DFT results

Within RPBE ΔSCF on r²SCAN+rVV10 geometries, a surface Ni atom (bonded to 9 Ni, and to N of the adsorbate; 0.1 Å above the adsorbate-free surface's top heavy atom; one of 2 alike) beside the adsorbed product of the step N2H4 → NHNH2* + H* (N2H4 dissociates at a bond to H) on adsorbate-free Ni(111) (coverage 1.20 per nm²) (remark: the product may have lower forms; about the mean of a spin-split line) is found to have a core-level Ni 2p3/2 binding-energy shift (relative to the substrate's own line) of -0.03 eV.
Within RPBE ΔSCF on r²SCAN+rVV10 geometries, a surface Ni atom (bonded to 4 Si, and to F of the adsorbate; 0.1 Å above the adsorbate-free surface's top heavy atom) beside intact adsorbed SF4 on clean (010) face of orthorhombic NiSi (Pnma, shortest axis b) (coverage 0.89 per nm²) (remark: its lab check passed, but had no case like this; the thin slab distorts; the surface is metastable, as it has a lower form; at best metastable, as a reacted form is lower) is found to have a core-level Ni 2p3/2 binding-energy shift (relative to the substrate's own line) of -0.92 eV.